Calculated properties

## CeCu2Pb2 (I4/mmm)
PET-OMat-S (machine-learned potential) results
atomic volume: 23.9 A^3/atom